Calculated properties

- a free-standing (001) film of 2 cation layers cut from polar orthorhombic (Pca21) ZrO2, polar axis c, with 2 H2O taken up on each face per 27 Å² cell, faces named by its polarization as cut: r²SCAN+rVV10 (remark: not checked against measurements; the film left that phase as it relaxed, and what it became depends on the search) average nearest-neighbour bond length in cation plane 1 starting from the polarisation's positive face 2.142 angstrom, average nearest-neighbour bond length in cation plane 2 starting from the polarisation's positive face 2.142 angstrom
- a free-standing (110) film of 8 cation layers cut from monoclinic (P21/c) HfO2, with 3 HCl taken up on each face per 38 Å² cell: r²SCAN+rVV10 (remark: not checked against measurements; some molecules are loosely bound and turn easily; sensitive to the arrangement of H) average bond length in cation layer 1 from the surface with the higher vacuum level 2.202 angstrom, average bond length in cation layer 2 from the surface with the higher vacuum level 2.149 angstrom, average bond length in cation layer 3 from the surface with the higher vacuum level 2.128 angstrom, average bond length in cation layer 4 from the surface with the higher vacuum level 2.127 angstrom, average bond length in cation layer 5 from the surface with the higher vacuum level 2.126 angstrom, average bond length in cation layer 6 from the surface with the higher vacuum level 2.127 angstrom